{"formula": "NiTiP(001) surface", "sg": "Pnma", "case": "outermost layer Ti, subsurface P", "xc": "r2SCAN meta-GGA", "direction-averaged surface stress (tensile positive) [N/m]": 3.9}
{"formula": "Mg2B(0001) surface", "sg": "R3m", "case": "outermost layer Mg, subsurface Mg and 2 B", "xc": "r2SCAN meta-GGA", "direction-averaged surface stress (tensile positive) [N/m]": 1.4}
{"formula": "Ru4Sr7O19(001) surface", "sg": "C2/m", "case": "outermost layer Sr, subsurface O", "xc": "r2SCAN meta-GGA", "direction-averaged surface stress (tensile positive) [N/m]": 0.6}
{"formula": "Ta3TiN4(211) surface", "sg": "Pm-3m", "case": "outermost layer a half layer of Ta2N2, subsurface TiTaN2", "xc": "r2SCAN meta-GGA", "direction-averaged surface stress (tensile positive) [N/m]": 0.9}
{"formula": "Co5Ga6", "sg": "Immm", "case": "(001) surface, ending in Co over CoGa2", "xc": "r2SCAN meta-GGA", "direction-averaged surface stress (tensile positive) [N/m]": 2.5}
{"formula": "Al2NiY(001) surface", "sg": "Cmcm", "case": "outermost layer Al, subsurface YNi", "xc": "r2SCAN meta-GGA", "direction-averaged surface stress (tensile positive) [N/m]": 1.1}
{"formula": "TiP2(100) surface", "sg": "Pnma", "case": "outermost layer P, subsurface P and Ti", "xc": "r2SCAN meta-GGA", "direction-averaged surface stress (tensile positive) [N/m]": 2.1}
{"formula": "Ca2LaCu6", "sg": "P6/mmm", "case": "(11-21) surface, ending in 3 Cu over Ca2La", "xc": "r2SCAN meta-GGA", "direction-averaged surface stress (tensile positive) [N/m]": 0.2}
{"formula": "NpRh2Ge2", "sg": "I4/mmm", "case": "(103) surface, ending in Rh over Ge", "xc": "r2SCAN meta-GGA", "direction-averaged surface stress (tensile positive) [N/m]": -0.6}
{"formula": "RuLiO2(301) surface", "sg": "Pnnm", "case": "outermost layer a half layer of RuLiO2, subsurface RuLiO2", "xc": "r2SCAN meta-GGA", "direction-averaged surface stress (tensile positive) [N/m]": -0.3}
{"formula": "GaPd2Dy(100) surface", "sg": "Pnma", "case": "outermost layer Dy, subsurface Ga", "xc": "r2SCAN meta-GGA", "direction-averaged surface stress (tensile positive) [N/m]": 1.5}
{"formula": "ZnGeN2", "sg": "P21/c", "case": "(100) surface, ending in Zn over N", "xc": "r2SCAN meta-GGA", "direction-averaged surface stress (tensile positive) [N/m]": -0.4}
{"formula": "Ga6Y(001) surface", "sg": "P4/nbm", "case": "outermost layer a half layer of Y, subsurface Ga", "xc": "r2SCAN meta-GGA", "direction-averaged surface stress (tensile positive) [N/m]": 2.7}
{"formula": "NbHf3C2N2(0001) surface", "sg": "R-3m", "case": "outermost layer a half layer of Hf, subsurface N", "xc": "r2SCAN meta-GGA", "direction-averaged surface stress (tensile positive) [N/m]": 0.0}
{"formula": "CuDyBaTe3(130) surface", "sg": "Cmcm", "case": "outermost layer Cu, subsurface Ba", "xc": "r²SCAN+rVV10", "remark": "4f levels left out", "direction-averaged surface stress (tensile positive) [N/m]": 0.6}
{"formula": "SnHgAg2Te2Se2(001) surface", "sg": "C2", "case": "outermost layer a half layer of Hg, subsurface Te", "xc": "r²SCAN+rVV10", "direction-averaged surface stress (tensile positive) [N/m]": 0.3}
{"formula": "Sr13Rh2", "sg": "P-1", "case": "(111) surface, ending in Sr over Sr, Sr, Sr, Sr, Sr and Rh", "xc": "r2SCAN meta-GGA", "direction-averaged surface stress (tensile positive) [N/m]": 0.1}
{"formula": "Ru3HfBa4O12(01-12) surface", "sg": "R-3m", "case": "outermost layer BaO, subsurface BaO2", "xc": "r2SCAN meta-GGA", "direction-averaged surface stress (tensile positive) [N/m]": 0.8}
{"formula": "Nb2ScO6(001) surface", "sg": "P21/c", "case": "outermost layer O, subsurface Nb", "xc": "r2SCAN meta-GGA", "direction-averaged surface stress (tensile positive) [N/m]": -1.3}
{"formula": "Pd5S2(110) surface", "sg": "C2/c", "case": "outermost layer S, subsurface Pd", "xc": "r2SCAN meta-GGA", "direction-averaged surface stress (tensile positive) [N/m]": 1.8}
{"formula": "Ni2SrP4(111) surface", "sg": "Fddd", "case": "outermost layer Sr, subsurface 2 P", "xc": "r2SCAN meta-GGA", "direction-averaged surface stress (tensile positive) [N/m]": 0.4}
{"formula": "SrSi6(001) surface", "sg": "Cmcm", "case": "outermost layer a half layer of Sr, subsurface Si", "xc": "r2SCAN meta-GGA", "direction-averaged surface stress (tensile positive) [N/m]": 3.1}
{"formula": "PbLi3KO4(010) surface", "sg": "P-1", "case": "outermost layer K, subsurface O", "xc": "r2SCAN meta-GGA", "direction-averaged surface stress (tensile positive) [N/m]": 0.8}
{"formula": "CuPrSb2(100) surface", "sg": "P4/nmm", "case": "outermost layer CuPrSb2, subsurface CuPrSb2", "xc": "r2SCAN meta-GGA", "direction-averaged surface stress (tensile positive) [N/m]": 0.6}
{"formula": "Bi2O6S(001) surface", "sg": "C2/c", "case": "outermost layer Bi, subsurface O", "xc": "r2SCAN meta-GGA", "direction-averaged surface stress (tensile positive) [N/m]": 0.0}
{"formula": "Sr2GdO4", "sg": "Pbam", "case": "(101) surface, ending in O over O", "xc": "r2SCAN meta-GGA", "direction-averaged surface stress (tensile positive) [N/m]": 0.2}
{"formula": "CoFe3(011) surface", "sg": "Immm", "case": "outermost layer a half layer of Fe, subsurface Fe and Co", "xc": "r2SCAN meta-GGA", "direction-averaged surface stress (tensile positive) [N/m]": 2.1}
{"formula": "CuOHF(100) surface", "sg": "P21/c", "case": "outermost layer H, subsurface F", "xc": "r²SCAN+rVV10", "direction-averaged surface stress (tensile positive) [N/m]": 0.1}
{"formula": "Zn2CaAs2(10-12) surface", "sg": "P-3m1", "case": "outermost layer As, subsurface Zn", "xc": "r2SCAN meta-GGA", "direction-averaged surface stress (tensile positive) [N/m]": 0.2}
{"formula": "Sc7Te(010) surface", "sg": "Cmcm", "case": "outermost layer 2 Sc, subsurface Sc2Te", "xc": "r2SCAN meta-GGA", "direction-averaged surface stress (tensile positive) [N/m]": 0.7}
{"formula": "brownmillerite GaMnCa2O5(010) surface", "sg": "Ima2", "case": "outermost layer a half layer of O, subsurface O", "xc": "r2SCAN meta-GGA", "direction-averaged surface stress (tensile positive) [N/m]": 0.7}
{"formula": "ScBiS3(10-1) surface", "sg": "P21/m", "case": "outermost layer S, subsurface ScS", "xc": "r²SCAN+rVV10", "direction-averaged surface stress (tensile positive) [N/m]": 0.5}